{"compound": "3R-MoS2", "space_group": "R3m, rhombohedral", "method": "HSE06+D3", "magnetic moment per atom [μ_B/atom]": 0.0}
{"compound": "Nb2MoSe", "space_group": "P4mm", "method": "DFT (r2SCAN)", "magnetic moment per atom [μ_B/atom]": 0.0}
{"compound": "NaBaCaGaS4", "space_group": "I-4, tetragonal", "method": "DFT (r2SCAN)", "magnetic moment per atom [μ_B/atom]": 0.0}
{"compound": "SiO2", "space_group": "Ia-3, cubic", "method": "DFT (r2SCAN)", "magnetic moment per atom [μ_B/atom]": 0.0}
{"compound": "perovskite LaWN3", "method": "r2SCANh", "magnetic moment per atom [μ_B/atom]": 0.0}
{"compound": "Cs12Cu5V6O24", "space_group": "P-1, triclinic", "method": "r2SCAN+U", "remark": "the magnetic order is undecided", "magnetic moment per atom [μ_B/atom]": 0.0}
{"compound": "Zr3Os4Al", "space_group": "R-3m, rhombohedral", "method": "DFT (r2SCAN)", "magnetic moment per atom [μ_B/atom]": 0.0}
{"compound": "Ag3CuZn4Ge2Si2Te12", "space_group": "P1, triclinic", "method": "DFT (r2SCAN)", "magnetic moment per atom [μ_B/atom]": 0.0}
{"compound": "Bi(IO3)(SeO3)", "space_group": "P2_1/c, monoclinic", "method": "r2SCAN+rVV10", "magnetic moment per atom [μ_B/atom]": 0.0}
{"compound": "ZnTiMoO6", "space_group": "Pbcn, orthorhombic", "method": "r2SCANh", "magnetic moment per atom [μ_B/atom]": 0.0}
{"compound": "LiMgMn2GeAs", "space_group": "P4mm, tetragonal", "method": "DFT (r2SCAN)", "magnetic moment per atom [μ_B/atom]": 0.0}
{"compound": "GaIrSe3", "space_group": "C2/m, monoclinic", "method": "r2SCAN+rVV10", "magnetic moment per atom [μ_B/atom]": 0.0}
{"compound": "PaGe2", "space_group": "Cmmm, orthorhombic", "method": "DFT (r2SCAN)", "magnetic moment per atom [μ_B/atom]": 0.0}
{"compound": "Mn3SbN", "space_group": "P-4m2, tetragonal", "method": "DFT (r2SCAN)", "magnetic moment per atom [μ_B/atom]": 0.0}
{"compound": "Bi4Au2O9", "space_group": "P-42_1c, tetragonal", "method": "hybrid DFT (HSE06)", "magnetic moment per atom [μ_B/atom]": 0.0}
{"compound": "Ba10ThTe24", "space_group": "P422, tetragonal", "method": "r2SCAN+rVV10", "magnetic moment per atom [μ_B/atom]": 0.0}
{"compound": "ZnGa2SnP4", "space_group": "Pmn2_1, orthorhombic", "method": "DFT (r2SCAN)", "magnetic moment per atom [μ_B/atom]": 0.0}
{"compound": "Dy2MgTa2WN6", "space_group": "Cmcm, orthorhombic", "method": "DFT (r2SCAN)", "remark": "4f moments left out", "magnetic moment per atom [μ_B/atom]": 0.0}
{"compound": "K2LiVSi2", "space_group": "P-4m2, tetragonal", "method": "LAK", "remark": "the magnetic order is undecided", "magnetic moment per atom [μ_B/atom]": 0.0}
{"compound": "Cs2Au", "space_group": "Pbcn, orthorhombic", "method": "DFT (r2SCAN)", "remark": "the magnetic order is undecided", "magnetic moment per atom [μ_B/atom]": 0.2}
{"compound": "NaAcS2", "space_group": "R-3m, rhombohedral", "method": "r2SCAN+rVV10", "magnetic moment per atom [μ_B/atom]": 0.0}
{"compound": "La8Ga2Ti2O19", "space_group": "Pm", "method": "hybrid DFT (HSE06)", "magnetic moment per atom [μ_B/atom]": 0.0}
{"compound": "stannite Cu2HgSiTe4", "method": "HSEsol", "magnetic moment per atom [μ_B/atom]": 0.0}
{"compound": "Ti4Ge3SiO16", "space_group": "P-42m, tetragonal", "method": "hybrid DFT (HSE06)", "magnetic moment per atom [μ_B/atom]": 0.0}